DFT results

[r²SCAN+rVV10] thallium gallium sulfide (No. 140): first-step mass loss due to S release = 9.5 %
[r²SCAN+U] Li₅Fe₂O₈ (No. 3): calculated direct band gap = 0.56 eV
[HSEsol] lithium aluminum telluride (No. 115): calculated direct band gap = 2.38 eV, mass density = 4.15 g/cm^3
[r2SCAN] Co₃Se₂S (No. 67): mass density = 5.52 g/cm^3, decomposition energy (negative if stable) = 118 meV atom⁻¹, cohesion energy = 3.95 eV/atom, DOS at the Fermi level = 0.76 per eV per atom
[r2SCAN] Rb₃NaMo₂O₈ (No. 164): net spin moment = 0.00 μB/atom
[r2SCAN] KCuSe (No. 194): mass density = 4.18 g/cm^3, decomposition energy (negative if stable) = 8 meV atom⁻¹, cohesion energy = 3.23 eV/atom
[r²SCAN+rVV10] Al(OH)₂F·H₂O (No. 36): V/N = 7.6 Å³/atom
[r2SCAN] Ti3MnRh2Si3 (Amm2): maximum atomic magnetic moment μ_max = 2.54 μ_B, magnetic polarization J = 0.11 T, absolute value of the spin polarization at EF = 0.0 %, min(E_non-FM) − EFM = 13 meV per magnetic atom
[DD-RSH-CAM with spin-orbit coupling] SrMgC₄ (No. 134): calculated bandgap energy = 6.17 eV
[r2SCAN] Re₃MnRu (No. 12): mass density = 16.73 g/cm^3, cohesion energy = 6.44 eV/atom, DOS at the Fermi level = 0.809 per eV per atom
[HSE06] KCrSe (P4/nmm): calculated bandgap energy = 0.42 eV
[PBEsol] Li₂Y₃CuGe₃ (No. 38): heat of formation = -0.76 eV/atom